Simulation summary

- bare Ru(0001) surface, surface Ru atom (bonded to 9 Ru, and to Cl of the adsorbate; level with the adsorbate-free surface's top heavy atom; one of 6 alike) beside reacted WCl5 (split into Cl3W (on Ru) and 2 × Cl (on Ru)), at a coverage of 0.99/nm²: r2SCAN+rVV10 (remark: other products may be lower) shortest bond length Ru-Ru 2.56 Å, longest bond length Ru-Ru 2.74 Å, bond length Ru-Cl (to the adsorbate) 2.51 Å